Crystal & Symmetry & Functional & Result & measured \\
\hline
AgO3V & C2/m, monoclinic & DFT (PBE) & magnetization M 0.00 μ_B/atom & - \\
Ba3MgO8SiTi & Cm, monoclinic & r2SCANh & heat of formation -3.25 eV atom⁻¹ & - \\
Tl2La2Ti3O10 & I4/mmm & r2SCAN meta-GGA & magnetization M 0.00 μ_B/atom & - \\
Li2O3Si & C2/c, monoclinic & r2SCAN meta-GGA & heat of formation -2.57 eV atom⁻¹ & Li2O3Si (Cmc21): formation enthalpy -1648.1 kJ/mol (298 K) \\
AsBiCa2O6 & Cmc2_1, orthorhombic & DFT (PBE) & heat of formation -2.11 eV atom⁻¹ & - \\
Cu3LiSi & Fm-3m, cubic & r2SCAN meta-GGA & average volume per atom 12.5 Å^3/atom & - \\
FeMn2O6 & P1, triclinic & r2SCAN+U & theoretical Eg^dir 0.32 eV & - \\
FePO4·H2O & C2/c, monoclinic & r2SCAN+U+rVV10 & average volume per atom 9.6 Å^3/atom & - \\